DFT results

We ran DFT-PBEsol on Pt7Ni4 (P-1) and found that its lattice parameter a is 4.603 Å, its b is 4.662 Å, its unit-cell edge length c is 7.074 Å, its volumetric mass density is 17.84 g/cm^3, its average nearest-neighbor distance is 2.628 Å and its min. internuclear distance is 2.613 Å.
When the (11-20) surface of Ti2Se3 (R-3c) (12.5 Å film) is calculated with DFT-PBEsol, the DOS within ~0.2 eV of EF is 0.786 states/eV per atom.
We ran N12 on a (001)-oriented surface of Sc2Se3 (Fddd) (slab thickness = 11.4 Å) and found that its EA is 4.0 eV.
We ran DFT-r2SCAN on HfV2P (Cmcm) and found that its DOS within ~0.2 eV of EF is 0.451 states/eV per atom.
We ran DFT (LDA) on Cu2Co2TiSnSe8 (C2/m) (remark: doubtful: it includes the strain energy of another functional's geometry) and found that its ΔE_mix vs. Imma CuCoSnSe4 and Imma CuCoTiSe4 is 10.98 meV/atom.
When a (100)-oriented surface of AcHO2 (P21/m) (slab thickness = 13.0 Å) is calculated with BEEF-vdW, the EA is 2.0 eV.
When Er replacing Mg (4-fold site) in Mg3BN3 (P63/mmc) (1/24 substitution) is calculated with DFT-HSE06 (remark: doubtful), the calculated width of the largest electronic gap close to EF is 1.852 eV, the total spin magnetic moment of the cell is 3 Bohr magnetons and the max. atomic spin moment ms is 2.971 Bohr magnetons.
When Zr2Sn3Se10 (C2/m) is calculated with rVV10, the ΔEf is -0.7 eV atom⁻¹.
When a (110)-oriented surface of ZrNbMn2 (P4/mmm) (slab thickness = 4.3 Å) is calculated with DFT-r2SCAN, the DOS within ~0.2 eV of EF is 0.922 states/eV per atom, the near-EF spin polarization is -28.37 % and the max. atomic spin moment ms is 2.839 Bohr magnetons.
We ran HSEsol on ScTe2 (C2/m) and found that its DOS within ~0.4 eV of EF is 0.269 states/eV per atom.
When the (100) surface of K2LiScCl6 (I4/m) (3.4 Å film) is calculated with DFT-HSE06, the calculated minimum direct band gap is 3.739 eV.
We ran optB88-vdW on Nb replacing Ta in ZrTaS2Te2 (P3m1) (1/4 substitution) and found that its DOS within ~0.4 eV of EF is 0.498 states/eV per atom.
When a (100)-oriented surface of BaAg2Ge2 (I4/mmm) (slab thickness = 4.6 Å) is calculated with PBEsol+D3(BJ), the calculated bandgap is 0.0 eV.
When a neutral Y-site vacancy (12-fold site) in Y5AgCu2 (I4/mcm) (calculated in a cell of 32 atoms) is calculated with DFT-r2SCAN, the DOS within ~0.4 eV of EF is 1.116 states/eV per atom.
When a (10-10)-oriented surface of Sr3RhIn3Sn2 (P-62m) (slab thickness = 20.0 Å) is calculated with HISS (remark: doubtful: it includes the strain energy of another functional's geometry), the surface formation energy is 0.7 J m-2.
When a neutral Zr-site vacancy in MgZrRhIn (F-43m) (32-atom host supercell, chemical potentials taken from the elemental phases) is calculated with r²SCAN+rVV10 (remark: doubtful: it includes the strain energy of another functional's geometry), the defect formation enthalpy ΔHf is 0.5 eV.